Crystal	System	Method	Remark	Eb = (E_slab + n E_atom − E_cluster/slab)/n [eV]	Energy required to break up into separate 3- and 2-atom clusters on the surface [eV]
Sn_5/H:Si(100)-(2×1), each dimer atom singly H-capped	most favorable adsorption geometry found, cluster unreacted with the surface	r²SCAN+rVV10	this method missed its lab check; rests on an intact structure that is metastable against reacting with the surface	2.58	2.68